Crystal; Space group; Case; Theory; Result; observed
cubic perovskite TiBaO3; -; (110) in-plane biaxial strain of -4.5%; PBEsol; electron effective mass m* 0.50 m₀; unstrained TiBaO3 (P4mm): electron mass = 6.5 m_e
WMoRu6; P-6m2; +2% biaxial strain in the (0001) plane, other dimensions held; PBEsol; "mean NN distance 2.687 Å; shortest Ru nearest-neighbour distance 2.685 Å; maximum distance from Ru to its first-shell neighbors 2.783 Å"; -
PtCoFe2; Immm, No. 71; -; EAM (force field); incompressibility 247 GPa; -
PtRu3; Pm-3m, No. 221; -; PBEsol; volume per atom 13.7 Å³/atom; -
RbBe2BO3F2; R32; -1.2% biaxial strain in the (0001) plane; PBEsol; "lattice parameter a 4.395 Å; c-axis length 20.10 Å; ρ 2.968 g/cm3; mean NN distance 1.606 Å; shortest F nearest-neighbour distance 1.538 Å; maximum distance from F to its first-shell neighbors 1.538 Å"; unstrained RbBe2BO3F2 (R32): a = 4.434, c = 19.758 Å (single crystal, X-ray diffraction)
Li4Cl3Br; R-3m, No. 166; at 2 GPa; PBE; "lattice parameter a 3.642 Å; c-axis length 35.63 Å; ρ 2.604 g/cm3; mean NN distance 2.562 Å; shortest Li nearest-neighbour distance 2.549 Å; maximum distance from Li to its first-shell neighbors 2.650 Å"; -
PtIrSi; F-43m; -; PBE; formation energy -0.63 eV per atom; -
wurtzite AlSb; P63mc; -; LDA; computed minimum direct band gap 0.982 eV; AlSb (zincblende, F-43m): smallest direct gap = 2.22 eV (298 K, electroreflectance)